r2SCAN predicts that RhGa$_{8}$ in I4/mcm has a density of 7.12 g/cm³, an energy above competing phases of 48 meV/atom, a cohesive energy of 3.29 eV/atom and a states at Fermi level of 0.30 per eV per atom. DD-RSH-CAM with spin-orbit coupling gives CuAu-ordered copper aluminum disulfide a theoretical excess of the least direct gap over the band gap by DD-RSH-CAM of 0.00 eV. r2SCAN+rVV10 gives TlYTe$_{4}$ in P4/mcc a theoretical band gap of 0.1 eV. HSE06 predicts that Ti$_{2}$TeO$_{6}$ in Pbcn has an electronic permittivity of 5.35, a lowest optical vibration at Γ of 44 cm⁻¹ and a highest vibration at Γ, with the longitudinal shift of 885 cm⁻¹. r2SCAN+rVV10 predicts that zinc-blende indium phosphide (temperature: 300, grain: 20) has a lattice thermal conductivity in its best direction at 300 K by the Boltzmann equation in r2SCAN of 70.12 W/(m K), a mean lattice thermal conductivity with one isotope of each element at 300 K by the Boltzmann equation in r2SCAN of 70.82 W/(m K), a share of the heat-carrying phonons' scattering that is by four-phonon collisions at 300 K by the Boltzmann equation in r2SCAN of 34.0 %, a free path beyond which half of the heat is carried at 300 K by the Boltzmann equation in r2SCAN of 721.8 nm, a lattice thermal conductivity along a at 300 K by the Boltzmann equation in r2SCAN of 70.12 W/(m K) and a lattice thermal conductivity along b at 300 K by the Boltzmann equation in r2SCAN of 70.12 W/(m K). Experimentally, it has a thermal conductivity of 0.68 W/(cm K) (300 K, n-type). r2SCAN+rVV10 predicts that tungsten sulfoselenide in P$\bar{6}$m2 has a bulk modulus of 56 GPa. r2SCAN+U gives a (1 3 1)-oriented surface of kagome-staircase nickel orthovanadate a surface energy of 1.1 J/m². r2SCAN gives the (10-11) surface of LiBeP in R3m a surface energy of 0.7 J/m². MPB, on r2SCAN with the gap of HSE06 predicts that ThHfSnO$_{6}$ in Pna2$_{1}$ (gap: HSE06) has a shortest wavelength at which a waveguide's dispersion is anomalous of 554 nm. r2SCAN+U gives AlCrV$_{2}$O$_{8}$ in C2/m a density of 3.76 g/cm³ and an energy above competing phases of 20 meV/atom. r2SCAN predicts that ZnBe$_{4}$Se$_{5}$ in I$\bar{4}$m2 has a magnetic moment of 0.0 μB per atom. r2SCAN+U predicts that ZnBe$_{4}$O$_{5}$ in I$\bar{4}$ has a magnetic moment of 0.0 μB per atom. r2SCAN, Reuss's bound at 300 K gives terbium metaborate in Ibam a Reuss bulk modulus at 300 K by r2SCAN of 147.0 GPa. HSE06+D3 gives In$_{2}$GaAsSe$_{3}$ in P3m1 a volume of 25 Å³ per atom. r2SCAN predicts that Ba$_{4}$Au$_{2}$Sn$_{21}$ in Fmm2 has a formation energy of -0.3 eV per atom. r2SCAN gives YPdGa$_{2}$ in Cmcm a formation energy of -0.9 eV per atom.